Simulation summary

Task: estimate the GGA-PBE result for ordered Cd0.5Zn0.5S0.5Se0.5 (R3m).
Answer: cell volume per atom 24.8 Å^3/atom

Task: estimate the PET-OMAD-S+D3(BJ) (machine-learned potential) result for ordered Hf0.5Zr0.5O2 (Pc) (SL with (m, n) = (1, 1)).
Answer: cell volume per atom 10.9 Å^3/atom

Q: What does GGA-PBE give for ordered Na0.5Li0.5SbSe2 (Pmm2) (SL with (m, n) = (3, 3))?
A: The cell volume per atom is 25.1 Å^3/atom.

Task: estimate the GGA-PBEsol result for ordered GaP0.5As0.25Sb0.25 (Cm).
Answer: cell volume per atom 22.7 Å^3/atom

Q: What does GGA-PBEsol give for SnCsIClBr (Pmmm) (SL with (m, n) = (1, 1))?
A: The cell volume per atom is 39.6 Å^3/atom.

Task: estimate the GGA-PBE result for ordered Mg0.5Zn0.5O (P3m1) (SL with (m, n) = (3, 3)).
Answer: cell volume per atom 12.3 Å^3/atom

Task: estimate the GFN1-xTB (tight binding) result for ordered In0.5Ga0.25Al0.25P (Cm).
Answer: cell volume per atom 23.9 Å^3/atom

Q: What does GGA-PBEsol give for SnInAg2 (P2/m) (SL with (m, n) = (3, 3))?
A: The cell volume per atom is 20.6 Å^3/atom.